Computed values

1. CuGePuTe$_{3}$ (P2$_{1}$/m): r²SCAN+rVV10 nearest-neighbour Cu–Cu distance 2.55 Å, distance between the nearest copper and tellurium atoms 2.62 Å, distance between the nearest germanium and tellurium atoms 2.84 Å, distance between the nearest plutonium and tellurium atoms 3.19 Å
2. GaNiTb (Pnma): r2SCAN distance between the nearest nickel and gallium atoms 2.49 Å, distance between the nearest terbium and nickel atoms 2.81 Å
3. Cu$_{2}$P$_{3}$Y$_{2}$ (C2/m): r2SCAN nearest-neighbour P–P distance 2.25 Å, distance between the nearest copper and phosphorus atoms 2.32 Å, distance between the nearest yttrium and phosphorus atoms 2.77 Å
4. AgC$_{4}$Mg$_{3}$O$_{12}$ (C2): r2SCAN distance between the nearest carbon and oxygen atoms 1.26 Å, distance between the nearest magnesium and oxygen atoms 2.02 Å, distance between the nearest silver and oxygen atoms 2.27 Å
5. CuS$_{3}$ScTl (P2$_{1}$/m): r2SCAN distance between the nearest copper and sulfur atoms 2.27 Å, distance between the nearest scandium and sulfur atoms 2.55 Å, distance between the nearest thallium and sulfur atoms 3.11 Å
6. Ac$_{5}$Nb$_{2}$O$_{12}$ (C2/m): r2SCAN distance between the nearest niobium and oxygen atoms 1.96 Å, distance between the nearest actinium and oxygen atoms 2.51 Å
7. BiPRb$_{2}$Sn$_{2}$ (P3m1): r²SCAN+rVV10 distance between the nearest tin and phosphorus atoms 2.73 Å, distance between the nearest tin and bismuth atoms 2.92 Å, distance between the nearest rubidium and phosphorus atoms 3.39 Å, distance between the nearest rubidium and bismuth atoms 3.67 Å
8. Ba$_{3}$CoFN$_{2}$ (P4/mmm): r2SCAN distance between the nearest cobalt and nitrogen atoms 1.80 Å, distance between the nearest barium and nitrogen atoms 2.70 Å, distance between the nearest barium and fluorine atoms 2.78 Å
9. Cl$_{8}$K$_{6}$Ni (Fm$\bar{3}$m): r²SCAN+U+rVV10 distance between the nearest nickel and chlorine atoms 2.48 Å, distance between the nearest potassium and chlorine atoms 3.06 Å
10. Nb$_{3}$Ti$_{13}$ (Amm2): r2SCAN nearest-neighbour Nb–Nb distance 2.79 Å, distance between the nearest titanium and niobium atoms 2.80 Å, nearest-neighbour Ti–Ti distance 2.82 Å
11. Al$_{2}$Cu$_{4}$MnTi (P4/mmm): r2SCAN distance between the nearest copper and aluminum atoms 2.58 Å, distance between the nearest manganese and copper atoms 2.58 Å, distance between the nearest titanium and copper atoms 2.58 Å
12. B$_{2}$Eu$_{2}$GeO$_{8}$ (Pbcn): r2SCAN distance between the nearest boron and oxygen atoms 1.44 Å, distance between the nearest germanium and oxygen atoms 1.73 Å, distance between the nearest europium and oxygen atoms 2.31 Å
13. Rh$_{5}$Ta$_{3}$ (Cmmm): r2SCAN distance between the nearest tantalum and rhodium atoms 2.64 Å
14. UNi₂Ru (P4/mmm): r2SCAN nearest-neighbour Ni–Ni distance 2.67 Å, distance between the nearest uranium and ruthenium atoms 2.67 Å
15. Mn10CuGe5 (I422): r2SCAN distance between the nearest copper and germanium atoms 2.51 Å, nearest-neighbour Mn–Mn distance 2.51 Å, distance between the nearest manganese and germanium atoms 2.52 Å
16. KCuHfF7 (Cmcm): r2SCAN distance between the nearest copper and fluorine atoms 1.86 Å, distance between the nearest hafnium and fluorine atoms 2.00 Å, distance between the nearest potassium and fluorine atoms 2.67 Å
17. YMg2GeN (P4/mmm): r2SCAN distance between the nearest magnesium and nitrogen atoms 2.13 Å, distance between the nearest yttrium and nitrogen atoms 2.36 Å, distance between the nearest yttrium and germanium atoms 3.01 Å
18. Ca3Mg7Au4 (C2/m): r2SCAN distance between the nearest magnesium and gold atoms 2.73 Å, distance between the nearest calcium and gold atoms 3.14 Å
19. F$_{6}$InTl (P$\bar{3}$1c): r2SCAN distance between the nearest indium and fluorine atoms 2.08 Å, distance between the nearest thallium and fluorine atoms 2.17 Å
20. Br$_{6}$EuRb$_{4}$ (R$\bar{3}$c): r²SCAN+rVV10 distance between the nearest europium and bromine atoms 2.99 Å, distance between the nearest rubidium and bromine atoms 3.39 Å
21. As$_{2}$FeLa (Pmma): r2SCAN distance between the nearest iron and arsenic atoms 2.51 Å, nearest-neighbour As–As distance 2.59 Å, distance between the nearest lanthanum and arsenic atoms 3.08 Å
22. RbPaO2S (P4mm): r2SCAN distance between the nearest protactinium and oxygen atoms 2.18 Å, distance between the nearest protactinium and sulfur atoms 2.69 Å, distance between the nearest rubidium and sulfur atoms 3.10 Å
23. VMnRuSi (F-43m): r2SCAN distance between the nearest manganese and silicon atoms 2.50 Å, distance between the nearest vanadium and manganese atoms 2.50 Å, distance between the nearest vanadium and ruthenium atoms 2.50 Å
24. FeCoZnGe (I-4m2): r2SCAN distance between the nearest cobalt and zinc atoms 2.51 Å, distance between the nearest iron and germanium atoms 2.51 Å, distance between the nearest iron and zinc atoms 2.51 Å
25. CaRhTa (P4/nmm): r2SCAN distance between the nearest tantalum and rhodium atoms 2.55 Å, distance between the nearest calcium and rhodium atoms 3.26 Å
26. AlMn$_{8}$Sc$_{3}$ (P1): r2SCAN nearest-neighbour Mn–Mn distance 2.47 Å, distance between the nearest manganese and aluminum atoms 2.89 Å, distance between the nearest scandium and manganese atoms 2.94 Å
27. Co$_{3}$PtZr$_{2}$ (R$\bar{3}$m): r2SCAN nearest-neighbour Co–Co distance 2.43 Å, distance between the nearest cobalt and platinum atoms 2.62 Å, distance between the nearest zirconium and cobalt atoms 2.85 Å
28. Au$_{2}$Mg$_{3}$Pd$_{2}$ (C2/m): r2SCAN distance between the nearest magnesium and palladium atoms 2.71 Å, distance between the nearest magnesium and gold atoms 2.77 Å
29. C$_{10}$H$_{15}$NO$_{2}$S (P2$_{1}$): r²SCAN+rVV10 distance between the nearest hydrogen and oxygen atoms 1.00 Å, distance between the nearest hydrogen and nitrogen atoms 1.02 Å, distance between the nearest carbon and hydrogen atoms 1.08 Å, distance between the nearest carbon and oxygen atoms 1.34 Å, nearest-neighbour C–C distance 1.38 Å, distance between the nearest oxygen and sulfur atoms 1.46 Å
30. GeS$_{4}$Se$_{4}$V$_{4}$ (F$\bar{4}$3m): r2SCAN distance between the nearest vanadium and sulfur atoms 2.31 Å, distance between the nearest germanium and selenium atoms 2.39 Å
31. Cs$_{3}$In$_{2}$Sb$_{3}$ (Cmcm): r²SCAN+rVV10 distance between the nearest indium and antimony atoms 2.91 Å, distance between the nearest cesium and antimony atoms 3.50 Å
32. HgSn4Se8 (R-3m): r²SCAN+rVV10 distance between the nearest tin and selenium atoms 2.74 Å, distance between the nearest mercury and selenium atoms 2.82 Å